DFT results

At the PBEsol level, antipolar orthorhombic (Pbca) ZrO2 doped with 9.38 cat.% Mg, charge-compensated by oxygen vacancies on 4.69% of the O sites (stress-free, one quasi-random Zr29Mg3O61 cell) (remark: not checked against measurements; a more distorted form of the stress-free polar phase is lower) shows an energy relative to the polar Pca21 phase of -16.4 meV per formula unit.

At the HSE06 ΔSCF on r2SCAN+rVV10 geometries level, a C atom (in C2H6Ga; bonded to 3 H and Ga; one of 2 alike) of reacted GaMe3 (split into C2H6Ga (on O) and CH3 (on Si)) on dehydrated a-SiO2 (strained, exposed Si sites, 1.4 free OH nm⁻²) (coverage 0.69 per nm²) (remark: not checked against measurements; one small patch, and a learned potential made the glass; the surface is metastable, as it has a lower form; other products may be lower) shows a core-level C 1s binding-energy shift (relative to C bonded to 3 H and Ga in gaseous GaMe3) of 0.18 eV.